PET-OMat-S (machine-learned potential) predicts that Ta4VMn5 (space group P4/mmm) has a compression modulus of 226 GPa.

r2SCAN meta-GGA predicts that IrCu (space group I41/amd) has a compression modulus of 262 GPa.

PET-OMat-S (machine-learned potential) gives Ga5Al3Sb6As2 (space group Cm) a compression modulus of 49 GPa.

SevenNet-l3i5 (machine-learned potential) gives ordered Zn₀.₇₅Hg₀.₂₅Se (space group No. 25) a compression modulus of 52 GPa.